Computed values

1. La2IrAu3Ge4 in P4mm: r2SCAN meta-GGA Drude plasma frequency in the a direction 4.8 eV, ωp (E ∥ c) 3.5 eV
2. Cu3AsS4 in Pmn21, hole carriers: r2SCAN + SOC (remark: The undoped crystal's own electrons and holes change the coefficient by 10 μV/K or more up to 10¹⁸ per cm³ at 300 K, up to 10²⁰ at 600 K and up to 10²⁰ at 900 K, and the second set's often at heavier doping and lower temperature too. Those values, of which some even have their sign reversed, hang on the gap, and on giving electrons and holes the same relaxation time. r2SCAN usually makes a gap too narrow. HSE06 gives these bands a gap of 0.94 eV) maximum power factor divided by relaxation time at 300 K with a Seebeck coefficient magnitude of at least 100 μV/K 8.9 ×10¹⁰ W/(m K² s)
3. Bi3InS6 in Cmc21: r2SCAN+rVV10 distance to the convex hull 61 meV per atom, cohesive energy per atom 3.35 eV atom⁻¹, density 6.16 g/cc, SOC-corrected formation energy -0.374 eV atom⁻¹
4. demicheleite-(Br) (BiSBr): r2SCAN+rVV10 and r2SCAN ⟨ħω_LO⟩ 18 meV